Computed values

orthorhombic AgCuNiSn (space group Pmn2₁) was studied in PBE, where its D(E) averaged from about 0.2 eV below to about 0.2 eV above EF equals 0.441 states/eV per atom. An isolated sheet of SbNbC₂ (in-plane uniaxial ε = +2.4%, ⊥ shortest lattice translation) was studied in HSE06@PBE (remark: doubtful), where its VBM depth below vacuum equals 6.04 eV. hexagonal InS (space group P6₃mc) was studied in PBE+D3(BJ), where its electron effective mass equals 0.14 m0. In the lab, InS (orthorhombic, Pnnm) shows an electron mass of 0.4 m_e. orthorhombic AlB₂N₃ (space group Amm2) (at a pressure of 1 GPa) was studied in HSE06@PBE, where its theoretical E_gap equals 3.78 eV.